DFT results

At the r2SCAN+U+rVV10 level, Cs$_3$CoBr$_5$ in I4/mcm shows an energy separation between the spin-up and spin-down valence band maxima of 0.01 eV and an opposite-spin CBM relative to the overall CBM of 1.48 eV. At the r2SCAN + SOC level, In(HF$_2$)F$_2$ in C2/c shows a magnitude of the valence-band spin splitting of 0.00 meV, a valence-band spin-splitting constant of 0.00 eV Å, an energy separation of the spin-split conduction bands of 0.00 meV and a spin-splitting coefficient α for conduction electrons of 0.00 eV Å.